crystal & symmetry & system & method & remark & result \\
\hline
tetragonal BaLa3Ag4 & P4/mmm & substitutional Mg on the Ag site, 1 in 16 & HSE12s & - & density of states within about 0.4 eV of the Fermi energy 0.796 states/eV per atom \\
rhombohedral Y3In3ZrTe8 & R-3m & neutral Zr-on-In antisite defect, 30-atom cell & MS0 & doubtful: the moment doesn't fit the electron count, so bands are partly filled on this k-mesh & total spin moment per cell 1.946 μB; maximum local spin moment 1.139 μB \\